Calculated properties

[r²SCAN] tetragonal VLaO4 (I41/amd): shear modulus μ = 35 GPa, elastic modulus = 95 GPa
[r2SCAN+rVV10] BiCs2Sb (P21/c): shear modulus μ = 4 GPa, elastic modulus = 11 GPa
[r²SCAN] LaCa4O5 (I4/m): shear modulus μ = 74 GPa, elastic modulus = 183 GPa
[r²SCAN] PaO2Br (Cmcm): shear modulus μ = 25 GPa, elastic modulus = 63 GPa
[GGA-PBEsol] BaN4 (I4/mmm): shear modulus μ = 12 GPa, elastic modulus = 33 GPa
[r²SCAN] PdCa9 (R-3): shear modulus μ = 10 GPa, elastic modulus = 26 GPa
[r2SCAN+rVV10] RhTaGe (F-43m): shear modulus μ = 80 GPa, elastic modulus = 212 GPa
[r2SCAN+rVV10] ZnCdSeS (P3m1): shear modulus μ = 21 GPa, elastic modulus = 56 GPa
[r2SCAN+D4] Y3C4I2 (C2/m): shear modulus μ = 15 GPa, elastic modulus = 40 GPa
[r²SCAN] AlGeAs (P3m1): shear modulus μ = 47 GPa, elastic modulus = 116 GPa
[r2SCAN+rVV10] La2O2Te (I4/mmm): shear modulus μ = 38 GPa, elastic modulus = 98 GPa
[r2SCAN+rVV10] CuGa2AsS2 (I-4m2): shear modulus μ = 41 GPa, elastic modulus = 105 GPa